Computed values

1. PtLaGe2 (P21/m), neutral Ge-site vacancy (4-fold site), 32-atom cell: GGA-PBEsol electronic DOS in a window of about ±0.4 eV centered on the Fermi energy 0.440 states/eV per atom
2. RuLiO3 (R-3c): r2SCAN+SOC (remark: doubtful: a missing or small moment may come from starting with too little spin, or none) electronic DOS in a window of about ±0.4 eV centered on the Fermi energy 0.610 states/eV per atom
3. InAu5 (P4/mmm), substitutional Pb on the In site, 1 in 4: r²SCAN electronic DOS in a window of about ±0.4 eV centered on the Fermi energy 0.317 states/eV per atom
4. alpha-iron disilicide, substitutional Ir on the Si site, 1 in 16: GGA-PBEsol electronic DOS in a window of about ±0.4 eV centered on the Fermi energy 0.421 states/eV per atom
5. Ca2PtAu (Fm-3m): r2SCAN+SOC electronic DOS in a window of about ±0.4 eV centered on the Fermi energy 0.463 states/eV per atom
6. Mo3W4Nb2 (P-3m1): BLYP electronic DOS in a window of about ±0.4 eV centered on the Fermi energy 0.514 states/eV per atom
7. MnCuSrSe3 (P21/m): r²SCAN electronic DOS in a window of about ±0.4 eV centered on the Fermi energy 0.455 states/eV per atom, spin polarization near E_F 74.23 %, largest single-site spin moment (m_max) 4.157 μB
8. BiIn2S (Fddd): r²SCAN electronic DOS in a window of about ±0.4 eV centered on the Fermi energy 0.290 states/eV per atom
9. Al4NiPtRu2 (P4/mmm), substitutional Cu on the Ni site, 1 in 4: r²SCAN electronic DOS in a window of about ±0.4 eV centered on the Fermi energy 0.259 states/eV per atom
10. Ag5Pt3 (P4/mmm), neutral Ag-site vacancy (site 1 of 3), 32-atom cell: r²SCAN (remark: doubtful) electronic DOS in a window of about ±0.4 eV centered on the Fermi energy 0.707 states/eV per atom
11. Pt12WMg3 (P4/mmm), neutral Pt-site vacancy (site 2 of 5), 32-atom cell: MS-PBEl electronic DOS in a window of about ±0.4 eV centered on the Fermi energy 0.649 states/eV per atom
12. pyrite iridium(IV) oxide, substitutional F on the O site, 1 in 16: vdW-DF-C09 electronic DOS in a window of about ±0.4 eV centered on the Fermi energy 0.601 states/eV per atom